r²SCAN run on Yb3Si5/AlN(0001) contact finished: specific interfacial energy = 1.30 J/m2
HSE06 with spin–orbit coupling run on Ge/AlAs heterojunction (substrate: AlAs(110)) (remark: this method failed a lab check: barrier for electrons) finished: CBO (AlAs − Ge) = 0.048 eV; vs observed: the interface of Ge with AlAs: conduction band offset 0.67 eV (in size, average, amorphous or crystalline Ge on AlAs and AlAs on Ge(100), photoemission)
r2SCAN+rVV10 run on TaSb2(20-1) (C2/m) on a PdGe(011) (Pnma) substrate finished: ideal work of separation = 1.49 J/m2, minimum interfacial distance = 2.67 Å, ΔΦ (TaSb2 relative to PdGe) = 0.14 eV
r2SCAN+rVV10 run on I4/mcm SrS2(001) on Fm-3m CaTe(100) finished: ideal work of separation = 0.58 J/m2, minimum interfacial distance = 2.89 Å, dipole potential step across the interface = 0.46 eV